When NaPm(SO4)2 (space group P21/m) is calculated with r2SCAN shifted to the HSE06 gap (remark: 4f levels left out), the threshold energy for direct absorption of 1 per micrometer is 7.30 eV, the calculated absorption edge offset above E<sub>g</sub> is 0.13 eV, the threshold energy for direct absorption of 10 per micrometer is 7.97 eV, the direct absorption coefficient at 589 nm is 0.00 per μm and the ideal solar conversion efficiency of a 0.5 micron thick PV cell without phonon-assisted absorption is 0.0 %.